Computed values

Task: estimate the DFT-r2SCAN result for Y₂Ni₃Rh [R3̄m, rhombohedral].
Answer: electrons per atom (filled shells, Y 4d) 2.2, band centre from the Fermi level (filled shells, Y 4d) -2.55 eV, electrons per atom (filled shells, Ni 3d) 8.8, band centre from the Fermi level (filled shells, Ni 3d) -1.78 eV, electrons per atom (filled shells, Rh 4d) 8.4 and band centre from the Fermi level (filled shells, Rh 4d) -2.72 eV

Q: What does DFT-r2SCAN give for Gd₂W₃O₁₂ [Pba2, orthorhombic]?
A: The electrons per atom (filled shells, O 2p) is 4.8 and the band centre from the valence band top (filled shells, O 2p) is -1.91 eV.